First-principles data

Formula & Case & Functional & Remark & Passivation reaction energy (negative if exothermic) exchanging atoms with α-rhombohedral B and Ge (Fermi level at mid-gap of Si0.5Ge0.5) [eV] \\
\hline
Ge dangling bond (backed by two Si and one Ge) with B in place of the Ge near the interface of SiO2 on relaxed Si0.5Ge0.5(001) & z = 0.9 Å into Si$_{0.5}$Ge$_{0.5}$, with z = 0 at interface 1 & DFT-HSE06 & one site in one model; not checked against measurements & 0.95 \\